{"formula": "delafossite CuInO2", "case": "(10-10)-plane biaxial strain: +0.5%", "xc": "DFT (PBEsol)", "minimum optical phonon frequency ω_min at the Γ point (imaginary modes negative) [1/cm]": 125.2}
{"formula": "cubic LiTl2InF6", "sg": "No. 225", "xc": "DFT (PBE)", "minimum optical phonon frequency ω_min at the Γ point (imaginary modes negative) [1/cm]": 44.75, "⟨ε∞⟩": 3.073, "directionally averaged long-wavelength refractive index": 1.753, "birefringence Δn (ne − no)": 0.000}
{"formula": "orthorhombic Rb2TaNbO6", "sg": "No. 25", "xc": "SevenNet-l3i5 (machine-learned potential)", "minimum optical phonon frequency ω_min at the Γ point (imaginary modes negative) [1/cm]": 69.24}
{"formula": "monoclinic SnSi3C2Ge2", "sg": "No. 8", "xc": "SevenNet-l3i5 (machine-learned potential)", "remark": "doubtful: it relaxed to a cell whose proportions differ from the given one's by over 8%", "minimum optical phonon frequency ω_min at the Γ point (imaginary modes negative) [1/cm]": 86.81}
{"formula": "monoclinic Sc3InAlN5", "sg": "No. 8", "case": "fixed Sc3GaAlN5 cell", "xc": "DFT (r2SCAN)", "minimum optical phonon frequency ω_min at the Γ point (imaginary modes negative) [1/cm]": 150.5, "⟨ε∞⟩": 7.857, "directionally averaged long-wavelength refractive index": 2.803}
{"formula": "tetragonal Ti3Ta2Co4Cu", "sg": "No. 99", "xc": "MACE-MPA-0 (machine-learned potential)", "remark": "doubtful: it relaxed to a cell whose proportions differ from the given one's by over 8%", "minimum optical phonon frequency ω_min at the Γ point (imaginary modes negative) [1/cm]": 46.18}
{"formula": "orthorhombic Ba3HfZr2O9", "sg": "No. 65", "xc": "MACE-MPA-0 (machine-learned potential)", "minimum optical phonon frequency ω_min at the Γ point (imaginary modes negative) [1/cm]": 74.68}
{"formula": "trigonal AgInO2", "sg": "No. 156", "xc": "MACE-MPA-0 (machine-learned potential)", "minimum optical phonon frequency ω_min at the Γ point (imaginary modes negative) [1/cm]": 33.95}
{"formula": "MgCo6Si6", "sg": "P6/mmm", "xc": "MACE-MPA-0 (machine-learned potential)", "minimum optical phonon frequency ω_min at the Γ point (imaginary modes negative) [1/cm]": -51.96}
{"formula": "SnPb2SeTe2", "sg": "Imm2", "xc": "SevenNet-0 (machine-learned potential)", "minimum optical phonon frequency ω_min at the Γ point (imaginary modes negative) [1/cm]": 35.79}
{"formula": "γ-InSe", "xc": "r²SCAN+D3(BJ)", "minimum optical phonon frequency ω_min at the Γ point (imaginary modes negative) [1/cm]": 40.55}
{"formula": "rhombohedral AlFe3O6", "sg": "No. 146", "xc": "PET-OMat-S (machine-learned potential)", "minimum optical phonon frequency ω_min at the Γ point (imaginary modes negative) [1/cm]": 178.3}
{"formula": "Ba2ZrSnSe6", "sg": "P4/mmm", "xc": "MACE-MPA-0 (machine-learned potential)", "minimum optical phonon frequency ω_min at the Γ point (imaginary modes negative) [1/cm]": -68.48}
{"formula": "ZnCl2", "case": "2D sheet", "xc": "DFT (PBEsol)", "minimum optical phonon frequency ω_min at the Γ point (imaginary modes negative) [1/cm]": 125.4}
{"formula": "tetragonal Ga3AsSb2", "sg": "No. 119", "xc": "MACE-MPA-0 (machine-learned potential)", "minimum optical phonon frequency ω_min at the Γ point (imaginary modes negative) [1/cm]": 55.95}
{"formula": "orthorhombic BaTiO2S", "sg": "No. 25", "case": "(010)-plane biaxial strain: -1.6%", "xc": "MACE-MPA-0+D3(BJ) (machine-learned potential)", "minimum optical phonon frequency ω_min at the Γ point (imaginary modes negative) [1/cm]": -68.86}
{"formula": "orthorhombic Pb2SnTiO6", "sg": "No. 25", "xc": "DFT (r2SCAN)", "minimum optical phonon frequency ω_min at the Γ point (imaginary modes negative) [1/cm]": -37.16}
{"formula": "NbMo", "sg": "R-3m", "xc": "MACE-MPA-0 (machine-learned potential)", "minimum optical phonon frequency ω_min at the Γ point (imaginary modes negative) [1/cm]": 144.0}
{"formula": "rhombohedral GaAlAsSb", "sg": "No. 160", "xc": "DFT (PBEsol)", "minimum optical phonon frequency ω_min at the Γ point (imaginary modes negative) [1/cm]": 53.27}
{"formula": "Ruddlesden-Popper Sr2TiO4", "sg": "No. 139", "case": "(100)-plane biaxial strain: +0.75%", "xc": "PET-MAD-S 1.6+D3(BJ) (machine-learned potential)", "minimum optical phonon frequency ω_min at the Γ point (imaginary modes negative) [1/cm]": 119.2}
{"formula": "rhombohedral ScGaO3", "sg": "No. 155", "case": "fixed ScAlO3 cell", "xc": "DFT (PBE)", "minimum optical phonon frequency ω_min at the Γ point (imaginary modes negative) [1/cm]": 183.5}
{"formula": "zinc-blende GaN", "sg": "F-43m", "case": "+1.6% uniaxial strain along [001]", "xc": "DFT-LDA", "minimum optical phonon frequency ω_min at the Γ point (imaginary modes negative) [1/cm]": 546.1}
{"formula": "rhombohedral In2GeS", "sg": "No. 160", "xc": "SevenNet-0 (machine-learned potential)", "minimum optical phonon frequency ω_min at the Γ point (imaginary modes negative) [1/cm]": 41.63}
{"formula": "trigonal Sn3TeSe5", "sg": "No. 157", "xc": "PET-MAD-S 1.6 (machine-learned potential)", "minimum optical phonon frequency ω_min at the Γ point (imaginary modes negative) [1/cm]": 56.76}